Calculated properties

compound	system	functional	remark	segregation energy from its most stable site in bulk Cu (negative if bound) (most stable site) [eV]
S at the Σ19 (331)[1-10] symmetric tilt grain boundary in fcc Cu	0.9 solutes per nm² of boundary	DFT (PBEsol)	the same calculation in r2SCAN missed its lab check	-0.63